{"compound": "V5S6", "space_group": "#182", "method": "r2SCAN meta-GGA", "volume per atom [Å^3/atom]": 15.6}
{"compound": "Mo3BN6", "space_group": "Cmc21", "system": "no spin", "method": "r2SCAN meta-GGA", "volumetric mass density [g/cm3]": 6.10, "cohesive energy per atom [eV/atom]": 5.37, "DOS(EF) [per eV per atom]": 0.50}
{"compound": "MnPdF6", "space_group": "R-3", "method": "r2SCAN+U", "volumetric mass density [g/cm3]": 4.62, "formation energy ΔEcp relative to the most competing phases [meV/atom]": -2}
{"compound": "NaTlBr4", "space_group": "P212121", "method": "r2SCAN+rVV10", "calculated Eg (direct) [eV]": 1.99}
{"compound": "CrNb2N3", "space_group": "#189", "method": "PBEsol+DMFT at 600 K with a fixed double counting", "magnetic-ion contribution to the states at the poorer edge of the DMFT gap (0 if there is no gap or a wide band sets it) [%]": 0.00}
{"compound": "Au2O3Se3S", "space_group": "#1", "method": "r2SCAN+rVV10", "formation energy [eV/atom]": -0.56}
{"compound": "Zr2MoO7", "space_group": "P21", "method": "r2SCAN+rVV10", "volume per atom [Å^3/atom]": 13.3}
{"compound": "IrTa2O7", "space_group": "#14", "method": "r2SCAN+rVV10", "volume per atom [Å^3/atom]": 11.4}
{"compound": "Ti3O5", "space_group": "Cmc21", "method": "r2SCAN+U", "remark": "not an altermagnet", "current spin polarization along the optimal direction [%]": 0.00, "maximum altermagnetic spin splitting [eV]": 0.00, "mean altermagnetic spin-splitting energy ⟨ΔE⟩ [eV]": 0.000}
{"compound": "Ga2SiN3", "space_group": "Pmc21", "method": "r2SCAN meta-GGA", "volumetric mass density [g/cm3]": 5.04, "formation energy ΔEcp relative to the most competing phases [meV/atom]": 84, "cohesive energy per atom [eV/atom]": 4.90}
{"compound": "LiCuO2", "space_group": "#88", "method": "r2SCAN+U", "elastic shear modulus [GPa]": 55, "E-modulus [GPa]": 139}
{"compound": "PdGeTeO6", "space_group": "#149", "method": "HSE06 hybrid DFT", "calculated energy band gap [eV]": 3.38}